Computed values

According to PBE, L21 Ni2TiGa has a net spin moment of 0.00 Bohr magnetons per atom. According to r2SCAN+D4, CaCu5-type LaNi5 [P6/mmm] has a net spin moment of 0.29 Bohr magnetons per atom.